Simulation summary

dissociative (e,2e) reaction of gas-phase AsF2Br leading to neutral AsFBr and the F⁺ ion / ωB97M-V//ωB97X-D3(BJ) (remark: not checked against measurements) / Eth (thermochemical, 0 K): 22.11 eV
Zr–O bond-breaking reaction in the etching of ZrO2 by aqueous HF2⁻ with NH4⁺, modeled by the Zr(OH)3-OZr(OH)3 cluster, pathway with the new ligand coordinating to the metal first, 3 additional explicit waters, preformed etchant complex at 1 mol/L / ωB97M-V/SMD//B3LYP-D4 (remark: this method missed its lab check; includes the metal's uptake of water; the metal may hold too few waters; forms with a further bridge, which can be much lower, were left out) / electronic energy of the pre-reaction complex with respect to the separated reactants: -140.1 kJ mol⁻¹ / electronic energy of the Zr–F bond-forming first transition state with respect to the separated reactants: -127.2 kJ mol⁻¹ / electronic energy ΔE of intermediate 1 (bond unbroken, new ligand other than H₂O on the metal centre) with respect to the free reactants: -193.4 kJ mol⁻¹ / TS2 electronic energy (2 × H transfer, vs. free reactants): -122.6 kJ mol⁻¹ / electronic energy change from separated reactants to the second intermediate, in which the metal has gained a ligand other than water and the bond is still intact: -185.5 kJ mol⁻¹ / electronic energy of the third transition state (formation of the Zr–F bond) with respect to the isolated reactants: -170.6 kJ mol⁻¹
the reaction Ti(CH3CH(CH3)O)2(NH)* → Ti(CH3CH(CH3)O)(NH)* + CH3CH(CH3)O* on N/Ti-terminated TiN(100) / harmonic transition-state theory on RPBE//rev-vdW-DF2 / log10 of the forward rate constant in s⁻¹ at 200 °C: -5.6 / log10 of the forward rate constant in s⁻¹ at 300 °C: -2.4 / log10 of the forward rate constant in s⁻¹ at 400 °C: -0.2 / log₁₀(k_−1/s⁻¹), reverse step, per site with θ = 1 for each reacting adsorbate, T = 300 °C: 5.4
hydroxylated α-Al2O3(0001), with 15.3 bridging OH per nm², band of the bend of OH bonded to two Al (the highest in wavenumber of 3 such; one mode per cell) at the reacting site before the step O-H* + SiCl4 → O-SiCl3* + HCl, 1.4 nm² cell / GGA-PBEsol (remark: not checked against measurements) / IR intensity per cell from the dynamic dipole normal to the surface: 2.3 km/mol
monoclinic gallium sesquioxide, interstitial nitrogen (N_i), net spin moment: 1 μB for charge +2, 2 μB for charge +1, metastable defect configuration for charge +2 / HSE06 + one-dimensional multiphonon theory (remark: other routes probably dominate; depends on where the coupling is taken; such values missed their lab check badly, and real capture can be far faster) / electron capture cross-section σn at 300 K via direct multiphonon emission, defect charge q = +2 before capture: 5.4e-17 cm² / electron capture cross-section σn at 150 K via direct multiphonon emission, defect charge q = +2 before capture: 2e-17 cm² / electron capture cross-section σn at 450 K via direct multiphonon emission, defect charge q = +2 before capture: 1.4e-16 cm² / nonradiative electron capture coefficient at 300 K, direct multiphonon emission, for a center initially in charge state +2: 1.2e-09 cm³/s / thermal activation energy of σn near 300 K, electron capture at q = +2: 0.05 eV
CpH adsorbed on Si-terminated TiSi(210) (axes b < c < a) / optB88-vdW//rev-vdW-DF2 (remark: the same calculation in rev-vdW-DF2 missed its lab check on binding energies) / Gibbs free energy change on adsorption (harmonic) at 200 °C and 10 Pa: 0.42 eV / Gibbs free energy change on adsorption (harmonic) at 300 °C and 10 Pa: 0.69 eV / Gibbs free energy change on adsorption (harmonic) at 400 °C and 10 Pa: 0.96 eV
the reaction MoCp(CO)2(NO)* → Mo(cyclo[CCHCHCHCH])(CO)2(NO)* + H* on Mo(321) / harmonic transition-state theory on RPBE//rev-vdW-DF2 (remark: it probably has a faster way to split) / log10 of the forward rate constant in s⁻¹ at 200 °C: -0.1 / log10 of the forward rate constant in s⁻¹ at 300 °C: 2.1 / log10 of the forward rate constant in s⁻¹ at 400 °C: 3.7 / log₁₀(k_−1/s⁻¹), reverse step, per site with θ = 1 for each reacting adsorbate, T = 300 °C: -2.7 / log10 of the fraction of gas-phase collisions with the surface that lead to reaction at 300 °C: 0.0
clean Cu(111), adsorbed product of the step Mo(CO)6 → Mo(CO)5* + CO*, 1.14 nm⁻² coverage / r2SCAN on r2SCAN+rVV10 geometries (remark: the product may have lower forms) / work function with the adsorbate present: 5.28 eV
amorphous indium gallium zinc oxide (In:Ga:Zn = 1:3:2 in atomic ratio) with interstitial hydrogen, site average, O bonded to 2×In + 2×Zn / r²SCAN (remark: a learned potential made the glass; not checked against measurements) / relative site energy versus the average O site (q = +1): -0.32 eV
3C-carborundum, hydrogen substitutional on carbon (H_C), q = 0, 1 unpaired e⁻, off-site H / GGA-PBEsol (remark: from a small supercell, whose images affect the defect strongly) / smallest eigenvalue of the on-site force-constant matrix of H: 2.5 eV/Å² / intermediate principal on-site spring constant k_mid of hydrogen: 3.3 eV/Å² / H self-force constant along the stiffest principal axis: 6.8 eV/Å²
Pb single atom on pristine 1T-phase HfSe2 monolayer, free-standing / rev-vdW-DF2 on r2SCAN+rVV10 geometries (remark: the same calculation in r2SCAN+rVV10 missed its lab check; may not be converged) / adsorption energy at the most stable site, relative to the isolated atom (positive = bound): 2.18 eV / saddle-point energy for passing through, measured from the free-atom limit: 1.59 eV
two-atom system of uncharged As and Sr in free space, lowest potential curve found, separated-atom asymptote set to zero / scalar-relativistic r2SCAN (remark: not checked against measurements) / interaction energy at a separation of 2.2 Å: -0.120 eV / interaction energy at a separation of 2.4 Å: -0.919 eV
gaseous Cl / ωB97M-V//ωB97X-D3(BJ) / multiplicity of the electronic ground state: 2
amorphous SiO2 surface bearing 4.1 OH groups per nm², reaction O-H* + SiH(NMe2)3 → O-SiH(NMe2)2* + HNMe2 (SiH(NMe2)3 = tris(dimethylamino)silane), 1.45 nm² supercell, gas pressure 10 Pa / transition-state theory on r2SCAN+rVV10 (remark: this method missed its lab check on sticking probabilities; one patch of a glass that a learned potential made; the slab has a lower form) / log10 of the net rate per site in s⁻¹ at 150 °C, ignoring competing reactions: 2.6 / log10 of the net rate per site in s⁻¹ at 250 °C, ignoring competing reactions: 1.5 / log10 of the net rate per site in s⁻¹ at 350 °C, ignoring competing reactions: 0.7 / log10 of the net rate per site in s⁻¹ at 450 °C, ignoring competing reactions: 0.2
tantalum(III) nitride (P-6m2), WC-type, [2-1-10] tension under a constant hydrostatic tensile stress of 2 GPa, other stress components relaxed, stress and strain relative to the hydrostatic state / r²SCAN / transverse strain along [0001] at 1% tensile strain: -0.1 % / transverse strain along [0001] at 2.5% tensile strain: -0.3 % / transverse strain along [0001] at 5% tensile strain: -0.6 % / transverse strain along [0001] at 7.5% tensile strain: -0.8 % / transverse strain along [0001] at 10% tensile strain: -1.1 % / transverse strain along [0001] at 12.5% tensile strain: -1.3 %
gaseous PS, name: phosphorus monosulfide / ωB97M-V without VV10//ωB97X-D3(BJ) (remark: not checked against measurements) / rotationally averaged electronic polarisability in the static limit: 6.79 Å3
adsorbed MoCl3 on the Mo–Si-terminated t-MoSi2(110) surface (t = tetragonal) / optB88-vdW//rev-vdW-DF2 (remark: the same calculation in rev-vdW-DF2 missed its lab check) / Ead (negative = bound): -4.72 eV / formation energy, ΔE_form, using solid Mo, HCl gas and H2 gas as references: -3.93 eV
amorphous HfO2 with 6.7 OH per nm², reaction Hf(NMe2)4 → HfC8H24N4(H)* (in which the surface's O-H bond parts, with what it took from the surface in brackets; Hf(NMe2)4 = tetrakis(dimethylamido)hafnium) at a full inhibitor layer of CF3COOH (bound by CF3COOH + OH* → C2O2F3* + H2O; 4.2 per nm²), less one molecule per cell,, 1.19 nm² cell / HSE06-D3(BJ)//r2SCAN+rVV10 (remark: not checked against measurements; one patch of a glass that a learned potential made) / reaction energy to the adsorbed products, relative to the separated reactants: -1.02 eV
CH2NH2* → CHNH2* + H* on the Al-terminated Al3Ta(110) surface / harmonic transition-state theory on RPBE//rev-vdW-DF2 / log10 of the forward rate constant in s⁻¹ at 200 °C: -4.5 / log10 of the forward rate constant in s⁻¹ at 300 °C: -1.4 / log10 of the forward rate constant in s⁻¹ at 400 °C: 0.7 / log₁₀(k_−1/s⁻¹), reverse step, per site with θ = 1 for each reacting adsorbate, T = 300 °C: 8.9
gaseous SiEtCl, name: chloro(ethyl)silicon / ωB97M-V//ωB97X-D3(BJ) / Si 3p character of the excess-electron orbital in the relaxed anion: 88 % / Cl 3p character of the excess-electron orbital in the relaxed anion: 6 % / rms radius of the added electron's orbital at the anion equilibrium geometry: 2.1 angstrom
amorphous Si3N4 bearing 4.3 NH2 groups and 4.3 NH groups per square nanometer, F atom (bonded to Si; F-Si 1.62 Å) of intact adsorbed SiF4, 0.86 nm⁻² coverage / r2SCAN ΔSCF on r2SCAN+rVV10 geometries (remark: its lab check passed, but had no case like this; one small patch, and a learned potential made the glass; the surface is metastable, as it has a lower form; at best metastable, as a reacted form is lower) / F 1s XPS peak position on a binding-energy scale zeroed at the adsorbate-free surface's vacuum level and calibrated with one measured line: 690.13 eV
gas-phase dissociation MoCl4(OtBu) → MoCl4 + OtBu / PBE0-D3(BJ)//ωB97X-D3(BJ) (remark: not checked against measurements) / bond dissociation energy at 0 K: 2.40 eV
amorphous InGaZnO4 quenched at 3 K/ps, Ga atom (bonded to 4 O; 3.63 Å from the defect) at an O vacancy (charge 0; the missing O was bonded to 1 In and 2 Ga; nearest metals Ga at 1.7 Å, In at 1.9 Å, Ga at 2.4 Å, In at 3.3 Å and Ga at 3.4 Å) / LAK on r2SCAN geometries (remark: such values missed their lab check; a learned potential made the glass) / C_Q(⁷¹Ga): 18.3 MHz
TiPdGe (Pnma), r²SCAN geometry, b < a < c setting / HSE (remark: its Fermi surface is small, so slight doping could change this greatly; this method found a gap on its coarse mesh, which may be false) / mean Fermi velocity vF: 2.85 ×10⁵ m/s